- Bi₂Sb₂SeSTe₄ [Cm, #8]: hybrid DFT (HSE06) (remark: doubtful: it includes the strain energy of another functional's geometry) ΔH_mix relative to BiSbSeTe₂ (Cm) and BiSbSTe₂ (Cm) 3.932 meV per atom